Computed values

## Hg2SbF5 in P1, triclinic
r2SCAN with spin–orbit coupling results
valence spin splitting: 11 meV
valence spin splitting coefficient α: 0.09 eV Å
conduction spin splitting: 12 meV

## SrLu2S4 in Pnma, orthorhombic
r2SCAN with spin–orbit coupling results
valence spin splitting: 0.00 meV
valence spin splitting coefficient α: 0.00 eV Å
conduction spin splitting: 0.00 meV
conduction spin splitting coefficient α: 0.00 eV Å

## C6H2Br2ClF in P21/c, monoclinic
r2SCAN with spin–orbit coupling results
valence spin splitting: 0.00 meV
valence spin splitting coefficient α: 0.00 eV Å
conduction spin splitting: 0.00 meV
conduction spin splitting coefficient α: 0.00 eV Å

## Ag3InF6 in R-3c, rhombohedral
r2SCAN with spin–orbit coupling results
valence spin splitting: 0.00 meV
valence spin splitting coefficient α: 0.00 eV Å
conduction spin splitting: 0.00 meV
conduction spin splitting coefficient α: 0.00 eV Å

## In2GaAlSe6 in C2/c, monoclinic
r2SCAN with spin–orbit coupling results
valence spin splitting: 0.00 meV
valence spin splitting coefficient α: 0.00 eV Å
conduction spin splitting: 0.00 meV
conduction spin splitting coefficient α: 0.00 eV Å

## FrGaSe2 in C2/c, monoclinic
r2SCAN with spin–orbit coupling results
valence spin splitting: 0.00 meV
valence spin splitting coefficient α: 0.00 eV Å
conduction spin splitting: 0.00 meV
conduction spin splitting coefficient α: 0.00 eV Å

## C4H3NO3 in P21/c, monoclinic
r2SCAN with spin–orbit coupling results
valence spin splitting: 0.00 meV
valence spin splitting coefficient α: 0.00 eV Å
conduction spin splitting: 0.00 meV
conduction spin splitting coefficient α: 0.00 eV Å

## PtP2Br8 in C2/m, monoclinic
r2SCAN with spin–orbit coupling results
valence spin splitting: 0.00 meV
valence spin splitting coefficient α: 0.00 eV Å
conduction spin splitting: 0.00 meV
conduction spin splitting coefficient α: 0.00 eV Å

## CsRbPdI4 in Pmmm, orthorhombic
r2SCAN with spin–orbit coupling results
valence spin splitting: 0.00 meV
valence spin splitting coefficient α: 0.00 eV Å
conduction spin splitting: 0.00 meV
conduction spin splitting coefficient α: 0.00 eV Å

## C10H7BrClNO in P-1, triclinic
r2SCAN with spin–orbit coupling results
valence spin splitting: 0.00 meV
valence spin splitting coefficient α: 0.00 eV Å
conduction spin splitting: 0.00 meV
conduction spin splitting coefficient α: 0.00 eV Å

## C13H16Br2Zr in P-1, triclinic
r2SCAN with spin–orbit coupling results
valence spin splitting: 0.00 meV
valence spin splitting coefficient α: 0.00 eV Å
conduction spin splitting: 0.00 meV
conduction spin splitting coefficient α: 0.00 eV Å

## CaSb2O4 in P42/mbc, tetragonal
r2SCAN with spin–orbit coupling results
valence spin splitting: 0.00 meV
valence spin splitting coefficient α: 0.00 eV Å
conduction spin splitting: 0.00 meV
conduction spin splitting coefficient α: 0.00 eV Å

## CsCa(N3)3·H2O in P-1
r2SCAN with spin–orbit coupling results
valence spin splitting: 0.00 meV
valence spin splitting coefficient α: 0.00 eV Å
conduction spin splitting: 0.00 meV
conduction spin splitting coefficient α: 0.00 eV Å

## FrAuBr3 in I4/mmm, tetragonal
r2SCAN with spin–orbit coupling results
valence spin splitting: 0.00 meV
valence spin splitting coefficient α: 0.00 eV Å
conduction spin splitting: 0.00 meV
conduction spin splitting coefficient α: 0.00 eV Å

## Bi6ZnO4(AsO4)4 in P1, triclinic
r2SCAN with spin–orbit coupling results
valence spin splitting: 0.00 meV
conduction spin splitting: 81 meV
conduction spin splitting coefficient α: 0.59 eV Å

## BaMg2(AsO4)2 in R-3, rhombohedral
r2SCAN with spin–orbit coupling results
valence spin splitting: 0.00 meV
valence spin splitting coefficient α: 0.00 eV Å
conduction spin splitting: 0.00 meV
conduction spin splitting coefficient α: 0.00 eV Å

## C4H10N4S2 in P21/c, monoclinic
r2SCAN with spin–orbit coupling results
valence spin splitting: 0.00 meV
valence spin splitting coefficient α: 0.00 eV Å
conduction spin splitting: 0.00 meV
conduction spin splitting coefficient α: 0.00 eV Å

## Cs2PdSe8 in I41/acd, tetragonal
r2SCAN with spin–orbit coupling results
valence spin splitting: 0.00 meV
valence spin splitting coefficient α: 0.00 eV Å
conduction spin splitting: 0.00 meV
conduction spin splitting coefficient α: 0.00 eV Å

## K2SiSeS2 in C2/m
r2SCAN with spin–orbit coupling results
valence spin splitting: 0.00 meV
valence spin splitting coefficient α: 0.00 eV Å
conduction spin splitting: 0.00 meV
conduction spin splitting coefficient α: 0.00 eV Å

## C2H9Cl2N5 in P21/c, monoclinic
r2SCAN with spin–orbit coupling results
valence spin splitting: 0.00 meV
valence spin splitting coefficient α: 0.00 eV Å
conduction spin splitting: 0.00 meV
conduction spin splitting coefficient α: 0.00 eV Å

## KBiTe2O8 in C2/c, monoclinic
r2SCAN with spin–orbit coupling results
valence spin splitting: 0.00 meV
valence spin splitting coefficient α: 0.00 eV Å
conduction spin splitting: 0.00 meV
conduction spin splitting coefficient α: 0.00 eV Å

## tetragonal TlSe
r2SCAN with spin–orbit coupling results
valence spin splitting: 0.00 meV
valence spin splitting coefficient α: 0.00 eV Å
conduction spin splitting: 0.00 meV
conduction spin splitting coefficient α: 0.00 eV Å

## K2ICl in R-3m, rhombohedral
r2SCAN with spin–orbit coupling results
valence spin splitting: 0.00 meV
valence spin splitting coefficient α: 0.00 eV Å
conduction spin splitting: 0.00 meV
conduction spin splitting coefficient α: 0.00 eV Å

## LiRhZrO4 in Imma, orthorhombic
r2SCAN with spin–orbit coupling results
valence spin splitting: 0.00 meV
valence spin splitting coefficient α: 0.00 eV Å
conduction spin splitting: 0.00 meV
conduction spin splitting coefficient α: 0.00 eV Å

## Ba4RuRe2O12 in R-3m, rhombohedral
r2SCAN with spin–orbit coupling results
valence spin splitting: 0.00 meV
valence spin splitting coefficient α: 0.00 eV Å
conduction spin splitting: 0.00 meV
conduction spin splitting coefficient α: 0.00 eV Å

## TlVTeO6 in P312
r2SCAN with spin–orbit coupling results
valence spin splitting: 0.00 meV
conduction spin splitting: 0.00 meV

## C13H16FNO in P21, monoclinic
r2SCAN with spin–orbit coupling results
valence spin splitting: 0.00 meV
conduction spin splitting: 0.00 meV

## NaHgAsO4 in Cmcm, orthorhombic
r2SCAN with spin–orbit coupling results
valence spin splitting: 0.00 meV
valence spin splitting coefficient α: 0.00 eV Å
conduction spin splitting: 0.00 meV
conduction spin splitting coefficient α: 0.00 eV Å

## C12H9ClN2O4 in P-1, triclinic
r2SCAN with spin–orbit coupling results
valence spin splitting: 0.00 meV
valence spin splitting coefficient α: 0.00 eV Å
conduction spin splitting: 0.00 meV
conduction spin splitting coefficient α: 0.00 eV Å

## LiCuP2O6 in C2/c, monoclinic
r2SCAN with spin–orbit coupling results
valence spin splitting: 0.00 meV
valence spin splitting coefficient α: 0.00 eV Å
conduction spin splitting: 0.00 meV
conduction spin splitting coefficient α: 0.00 eV Å

## KSbClF3 in Pbca, orthorhombic
r2SCAN with spin–orbit coupling results
valence spin splitting: 0.00 meV
valence spin splitting coefficient α: 0.00 eV Å
conduction spin splitting: 0.00 meV
conduction spin splitting coefficient α: 0.00 eV Å

## FrLi2H3 in Cmcm, orthorhombic
r2SCAN with spin–orbit coupling results
valence spin splitting: 0.00 meV
valence spin splitting coefficient α: 0.00 eV Å
conduction spin splitting: 0.00 meV
conduction spin splitting coefficient α: 0.00 eV Å